Computed values

According to HISS, the neutral Al vacancy (V_{Al}) in BaZnAlSi2 [I-4m2, no. 119] (25-atom cell) has a density of electronic states g(E) within roughly 0.4 eV on either side of the Fermi level of 0.216 states/eV per atom.
According to HSE06, Hf5Ga2Sb [Fmmm, no. 69] has a density of electronic states g(E) within roughly 0.4 eV on either side of the Fermi level of 0.753 states/eV per atom.
According to r²SCAN, Sb at the Se position (Sb_{Se}) (5-fold site) in In4Se3S2 [C2/m, no. 12] (16.7% Sb) has a density of electronic states g(E) within roughly 0.4 eV on either side of the Fermi level of 0.221 states/eV per atom.
At the r2SCAN-L level, W at the Ti position (W_{Ti}) (12-fold site) in Ti6MnP2 [P31m, no. 157] (1 in 18) shows a density of electronic states g(E) within roughly 0.4 eV on either side of the Fermi level of 0.959 states/eV per atom.
At the HSE12s level, Ba6RhPd2Au [R3, no. 146] shows a density of electronic states g(E) within roughly 0.4 eV on either side of the Fermi level of 0.559 states/eV per atom.
At the HSE06+D3(BJ) level, Sb at the Se position (Sb_{Se}) (site 1 of 4) in TaW3S4Se4 [Cm, no. 8] (25% Sb) shows a density of electronic states g(E) within roughly 0.4 eV on either side of the Fermi level of 0.144 states/eV per atom.
According to optPBE-vdW, Hf3ZrN2 [P-3m1, no. 164] has a density of electronic states g(E) within roughly 0.4 eV on either side of the Fermi level of 0.676 states/eV per atom.
According to r²SCAN, Sn at the Ti position (Sn_{Ti}) (site 1 of 3) in Hf4Ti3CN6 [R3m, no. 160] (16.7% Sn) has a density of electronic states g(E) within roughly 0.4 eV on either side of the Fermi level of 0.291 states/eV per atom.
According to GGA-PBEsol, Hf2FeCo6 [C2/m] has a density of electronic states g(E) within roughly 0.4 eV on either side of the Fermi level of 1.327 states/eV per atom, a degree of spin polarisation around E_F of -45.80 % and a maximum atom-resolved spin moment of 1.888 μB.
According to r²SCAN, Mo substituting for Cr in CrFeIr2 [Pmm2] (1 in 8) (remark: doubtful) has a density of electronic states g(E) within roughly 0.4 eV on either side of the Fermi level of 0.721 states/eV per atom, a degree of spin polarisation around E_F of -14.37 %, a cell spin magnetic moment of 9.171 μB and a maximum atom-resolved spin moment of 3.093 μB.
At the r²SCAN level, Ge substituting for C in YMnC2 [P63/mmc] (1 in 16) shows a density of electronic states g(E) within roughly 0.4 eV on either side of the Fermi level of 0.352 states/eV per atom, a degree of spin polarisation around E_F of 14.50 %, a cell spin magnetic moment of 19.74 μB and a maximum atom-resolved spin moment of 2.955 μB.
According to optB88-vdW, neutral vanadium on the Au site in V4AuSiC2 [P-6m2, no. 187] (32-atom cell) has a density of electronic states g(E) within roughly 0.4 eV on either side of the Fermi level of 0.733 states/eV per atom.
According to r²SCAN, L10 NiCu [P4/mmm] has a density of electronic states g(E) within roughly 0.4 eV on either side of the Fermi level of 1.422 states/eV per atom.
According to r²SCAN, neutral Pd on the La site (Pd_{La}) (12-fold site) in La2Pd5Ge2 [P4/mmm, no. 123] (36-atom cell) has a density of electronic states g(E) within roughly 0.4 eV on either side of the Fermi level of 0.500 states/eV per atom.
At the MS2 level, Sr3Al2Sn4 [C2/m, no. 12] shows a density of electronic states g(E) within roughly 0.4 eV on either side of the Fermi level of 0.201 states/eV per atom.
According to GGA-PBEsol, Hf3Ru3Ge2Si [P-62m, no. 189] has a density of electronic states g(E) within roughly 0.4 eV on either side of the Fermi level of 0.442 states/eV per atom.
At the GGA-PBEsol level, the neutral Co vacancy (V_{Co}) in Sc4CoPd2Zn [R-3m, no. 166] (32-atom cell) shows a density of electronic states g(E) within roughly 0.4 eV on either side of the Fermi level of 0.740 states/eV per atom.
At the GGA-PBEsol level, Ga at the B position (Ga_{B}) in W3B2 [P4/mbm, no. 127] (1 in 12) shows a density of electronic states g(E) within roughly 0.4 eV on either side of the Fermi level of 0.454 states/eV per atom.
According to optB88-vdW, Sn7GeSi6 [R3m, no. 160] has a density of electronic states g(E) within roughly 0.4 eV on either side of the Fermi level of 0.132 states/eV per atom.
At the HSE06 level, Ta at the Nb position (Ta_{Nb}) (next to 2 Mo, 4 Nb and 2 W) in Nb2WMo4 [Fmm2, no. 42] (12.5% Ta) shows a density of electronic states g(E) within roughly 0.4 eV on either side of the Fermi level of 0.447 states/eV per atom.
At the rVV10 level, Mn3Al10 [P63/mmc] shows a density of electronic states g(E) within roughly 0.4 eV on either side of the Fermi level of 0.518 states/eV per atom, a degree of spin polarisation around E_F of 8.59 % and a maximum atom-resolved spin moment of 0.762 μB.
At the r2SCAN+rVV10 level, Mo at the Mn position (Mo_{Mn}) in MnAg3Se4 [I-42m, no. 121] (1 in 4) shows a density of electronic states g(E) within roughly 0.4 eV on either side of the Fermi level of 0.489 states/eV per atom, a degree of spin polarisation around E_F of 42.54 %, a cell spin magnetic moment of 7.209 μB and a maximum atom-resolved spin moment of 3.622 μB.
At the HSE06 level, As at the P position (As_{P}) in TaRhP [Pnma, no. 62] (1 in 8) shows a density of electronic states g(E) within roughly 0.4 eV on either side of the Fermi level of 0.372 states/eV per atom.
According to GGA-PBEsol, Mg substituting for Ni in NiRhF6 [R-3] (1 in 4) has a density of electronic states g(E) within roughly 0.4 eV on either side of the Fermi level of 0.668 states/eV per atom, a degree of spin polarisation around E_F of -45.51 %, a cell spin magnetic moment of 9.961 μB and a maximum atom-resolved spin moment of 1.748 μB.